First-principles data

Formula & Space group & Case & Functional & Remark & Result \\
\hline
SnCl$_2$(OSiH$_3$) + Cl channel of gas-phase SnCl$_3$(OSiH$_3$) dissociation & - & - & PBE0-D3(BJ)//ωB97X-D3(BJ) & not checked against measurements & bond dissociation energy at 0 K 3.53 eV \\
ZnO & P63mc & interstitial Na at the I2 stacking fault on (0001), charge +1 & r²SCAN & - & Bader charge of Na (on the lowest site in the fault) 0.82 e; distance from Na to its nearest atom (on the lowest site in the fault) 2.224 Å; Bader charge of Na (far from the fault) 0.82 e; distance from Na to its nearest atom (far from the fault) 2.151 Å \\